chalcopyrite ZnSnP2 [I-42d], (103) surface by DFT (r2SCAN) → surface energy per unit area 0.9 J/m^2
Ti4Co4Ge7 [I4/mmm], (101) surface, no spin by DFT (r2SCAN) → surface energy per unit area 1.8 J/m^2